Calculated properties

- Li2NiF6 (space group P-31m): r²SCAN+U net spin moment 0.00 μ_B/atom
- MgCaC6P (space group P3m1): r2SCAN meta-GGA net spin moment 0.00 μ_B/atom
- LuOI (space group Cmcm): r²SCAN+D4 net spin moment 0.00 μ_B/atom
- Ti3BaO6 (space group C2/m): r²SCAN+rVV10 (remark: the magnetic order is undecided) net spin moment 0.00 μ_B/atom
- CuAu3 (space group Pm-3m): r2SCAN meta-GGA net spin moment 0.00 μ_B/atom
- CuSm2RbSe4 (space group Cmcm): DFT (PBEsol) (remark: 4f moments left out) net spin moment 0.00 μ_B/atom
- mercury(I) monofluorophosphate (space group P1): vdW-DF3-opt2 net spin moment 0.00 μ_B/atom
- Sn4Li11 (space group Pm-3m): DFT (PBEsol) net spin moment 0.00 μ_B/atom
- As2O2Cl6 (space group P21/c): r²SCAN+rVV10 net spin moment 0.00 μ_B/atom
- RbNaMg2F6 (space group P4mm): PBE0 net spin moment 0.00 μ_B/atom
- Mg2ErNa (space group Fm-3m): DFT (PBEsol) (remark: 4f moments left out) net spin moment 0.00 μ_B/atom
- ordered Mg0.5Zn0.5Ag (space group P4/mmm): r2SCAN meta-GGA net spin moment 0.00 μ_B/atom
- TaTiNaS4 (space group P2/m): r2SCAN meta-GGA net spin moment 0.00 μ_B/atom
- AlSbSe3 (space group Cmc21): r²SCAN+rVV10 net spin moment 0.00 μ_B/atom
- PdNbSbO5 (space group Pm): r²SCAN+rVV10 net spin moment 0.00 μ_B/atom
- ZnMgCaP2 (space group P3m1): HSE06 hybrid DFT net spin moment 0.00 μ_B/atom